Computed values

[r2SCAN+rVV10] Sr2TaSnO6 in C2/m: density of states within about 0.2 eV of the Fermi level = 0.210 states/eV per atom
[GGA-PBEsol] Ag3Cu2NiSn2 in Amm2, ε_biax = -2.25% in the (010) plane, all other strains zero: density of states within about 0.2 eV of the Fermi level = 0.397 states/eV per atom, energy relative to the unstrained cell = 14.84 meV/atom, mean in-plane stress, positive in tension = -6.870 GPa
[WC] SnGe3 in P-4m2: density of states within about 0.2 eV of the Fermi level = 0.057 states/eV per atom
[LDA] WMoN2 in Pmc21: density of states within about 0.2 eV of the Fermi level = 0.415 states/eV per atom
[GGA-PBE] Nb3Mo3Al2 in Pmm2: density of states within about 0.2 eV of the Fermi level = 0.949 states/eV per atom
[GGA-PBEsol] NbCoCu in Imma, under uniaxial strain of +2.4% in the [001] direction, other dimensions fixed: density of states within about 0.2 eV of the Fermi level = 1.305 states/eV per atom, spin polarisation near the Fermi level = 7.75 %, largest spin moment on one atom = 0.300 μB, energy relative to the unstrained cell = 6.982 meV/atom, uniaxial stress, positive in tension = 7.139 GPa
[GGA-PBEsol] ReWS3Se, nanosheet, with the lattice vectors of NbWS3Se: density of states within about 0.2 eV of the Fermi level = 0.529 states/eV per atom
[GGA-PBE] Ni6Si2Ge in P-6, P = 10 GPa: density of states within about 0.2 eV of the Fermi level = 0.321 states/eV per atom
[TPSS] HfTaC2 in P4/mmm: density of states within about 0.2 eV of the Fermi level = 0.268 states/eV per atom, mean Fermi velocity = 8.073 10⁵ m/s
[PW91] NbMoN2 in P63/mmc: density of states within about 0.2 eV of the Fermi level = 0.354 states/eV per atom
[rev-vdW-DF2] Cd4S2SeTe in Pmm2, P = 1.5 GPa: density of states within about 0.2 eV of the Fermi level = 0.168 states/eV per atom
[GGA-PBEsol] MgGeN2 in P-6m2 (remark: doubtful): density of states within about 0.2 eV of the Fermi level = 0.086 states/eV per atom
[MS2] NbWO4 in I-4m2, +0.8% (001) biaxial strain: density of states within about 0.2 eV of the Fermi level = 0.245 states/eV per atom
[GGA-PBE] WTi in Imma: density of states within about 0.2 eV of the Fermi level = 1.181 states/eV per atom, mean Fermi velocity = 3.388 10⁵ m/s, Drude plasma energy (mean over directions) = 5.197 eV, resistivity times mean free path, ρλ (mean over directions) = 7.612 10⁻¹⁶ Ω m²
[GGA-PBE] TaWN2 in P3m1, +3% biaxial strain in the (11-20) plane: density of states within about 0.2 eV of the Fermi level = 0.708 states/eV per atom, mean Fermi velocity = 2.677 10⁵ m/s, energy relative to the unstrained cell = 23.35 meV/atom, mean in-plane stress, positive in tension = 10.81 GPa
[LDA] MoVS2Se2 in P3m1, -1.2% (0001) biaxial strain (remark: doubtful: the average over energy may be far from the value at the Fermi level itself, and can even change the other way): density of states within about 0.2 eV of the Fermi level = 0.425 states/eV per atom, spin polarisation near the Fermi level = -15.58 %